First-principles data

| crystal | space group | system | method | result |
|---|---|---|---|---|
| O6Sc2SnTi | Ibca | - | r2SCAN+rVV10 | D_calc 4.70 g/cm^3; E_hull (compound itself excluded from the hull) 218 meV/atom; cohesive energy (E_coh) 6.44 eV/atom |
| GaS2 | Cc | - | r2SCAN+rVV10 | ΔEf -0.54 eV/atom |
| Nb3Ag5 | P21/m | - | r2SCAN meta-GGA | D_calc 9.67 g/cm^3; E_hull (compound itself excluded from the hull) 16 meV/atom |
| AuScSi | F-43m | (100)-oriented surface | r2SCAN meta-GGA | surface energy 1.37 J/m2 |